Calculated properties

Within rev-vdW-DF2, AlH(N(CH3)2) adsorption on Al-terminated Al3Ti(110) is found to have a net Bader charge on the adsorbate of -0.50 e, a work function change on adsorption (one adsorbate per 1.4 nm²) of -0.25 eV and a highest harmonic wavenumber of the adsorbate of 2978 cm-1.
A surface Mo atom (bonded to H and 10 Mo; level with the adsorbate-free surface's top heavy atom; one of 6 alike) beside the adsorbed product of the step SiH2* → SiH* + H* (earlier: SiH4 dissociates at its bond to H, then the fragment gives H to the face) on Mo(110) (clean surface) (coverage 0.89 × 10¹⁴ cm⁻²) was studied in PBEsol ΔSCF on r²SCAN+rVV10 geometries (remark: its lab check passed, but had no case like this; the product may have lower forms), where its core-level Mo 3d5/2 binding energy (from the Fermi level, calibrated to one measured line) equals 227.71 eV and its core-level Mo 3d5/2 binding-energy shift (relative to the substrate's own line) equals -0.19 eV.